Q: What does HSE give for Sc4AlSeS2 in P2/m?
A: The average volume per atom is 19.3 Å3/atom.

Q: What does r²SCAN give for TaPt3 in Fm-3m (on the lattice of TaCu3)?
A: The computed band gap is 0.00 eV.

Task: estimate the r2SCANh result for Mg2AlNbO6 in Fm-3m.
Answer: average volume per atom 10.7 Å3/atom

Q: What does MGGAC give for KIBr6 in P-1 (remark: doubtful)?
A: The mh* (harmonic average over directions) is 1.335 m_e.

Q: What does GGA-PBEsol give for MgLa2SiO6 in R-3?
A: The average volume per atom is 10.9 Å3/atom.

Q: What does WC give for MgPbSe2 in P4/mmm?
A: The softest optical mode frequency at q = 0 (negative if unstable) is 46.65 cm-1.

Task: estimate the PET-OMat-S (machine-learned potential) result for Ti8C2N3 in C2/m.
Answer: E_form -1.23 eV/atom

Q: What does GLLB-SC give for C6H2F4O2 in P21/c ((010) plane strained biaxially by +3%)?
A: The me* is 0.76 m_e.

Q: What does r²SCAN give for CoIrSi4 in P4/mmm?
A: The softest optical mode frequency at q = 0 (negative if unstable) is 139.5 cm-1.

Task: estimate the PET-OMat-S (machine-learned potential) result for FeCo2Ni in P4/mmm (using the WCo2Ni cell parameters).
Answer: modulus of rigidity (Hill average) 60.41 GPa, Young's modulus (Voigt–Reuss–Hill average) 160.2 GPa, elastic stiffness c11 203.3 GPa, elastic stiffness c12 113.2 GPa, elastic stiffness c13 142.5 GPa and elastic stiffness c33 181.6 GPa

Q: What does SevenNet-l3i5 (machine-learned potential) give for Ru2Ir3Ag3 in Pmm2?
A: The average volume per atom is 15.4 Å3/atom.

Task: estimate the MACE-MPA-0 (machine-learned potential) result for MgSc2TiO in P4/mmm.
Answer: softest optical mode frequency at q = 0 (negative if unstable) 150.2 cm-1

Q: What does HSE give for PbSn5Se6 in C2/m (remark: doubtful: it includes the strain energy of another functional's geometry)?
A: The E_form is -0.43 eV/atom.

Task: estimate the r²SCAN result for GdCuOSe in P4/nmm.
Answer: E_form -2.15 eV/atom

Q: What does BLYP give for SrIr4P3 in P4/mmm?
A: The DOS within ~0.2 eV of EF is 0.429 states/eV per atom.

Q: What does vdW-DF-cx give for ordered Hf0.5Zr0.5SeTe in P-3m1?
A: The computed band gap is 0.00 eV.

Task: estimate the r²SCAN result for Sr2MgPb3 in Cm.
Answer: average distance from the Pb site to its 10 nearest neighbors 3.491 Å

Task: estimate the PBEsol+DMFT result for VPt2SSe5 in Cm.
Answer: largest lasting magnetic moment of any d shell in the paramagnetic regime 1.180 μ_B, largest instantaneous d-shell magnetic moment 2.036 μ_B and m*/m_band 2.756

Task: estimate the rev-vdW-DF2 result for RhMnSe4 in C2/m.
Answer: DOS within ~0.2 eV of EF 0.487 states/eV per atom, spin polarization near the Fermi level 3.89 % and max. atomic spin moment ms 2.859 μ_B

Task: estimate the r²SCAN result for Co4NiVS8 in R3m (biaxially strained by +3% in the (0001) plane, cell otherwise fixed).
Answer: net spin moment 0.21 μ_B/atom

Task: estimate the MN12-SX result for C6H6N2OTe2 in P21.
Answer: computed band gap 1.04 eV

Task: estimate the DFT-LDA result for K2PdHg2Cl8 in C2/m (-1.5% biaxial strain in the (100) plane) (remark: doubtful: it relaxed to a cell whose proportions differ from the given one's by over 8%).
Answer: mh* (harmonic average over directions) 1.603 m_e, E_strain 1.954 meV per atom and mean in-plane stress σ∥ (positive = tensile) -0.978 GPa

Task: estimate the r²SCAN result for Fe5Si in P-3m1.
Answer: E_form -0.16 eV/atom

Task: estimate the GGA-PBEsol result for Zr4Co2NiZn in R-3m.
Answer: E_form -0.29 eV/atom